Calculated properties

| Compound | Symmetry | Case | Method | Density of states at the Fermi level [states/(eV atom)] |
|---|---|---|---|---|
| Cu | Fm-3m | free-standing 0.41 nm thick (111) film, 2 atomic layers | PBEsol on rescaled r2SCAN geometries | 0.329 |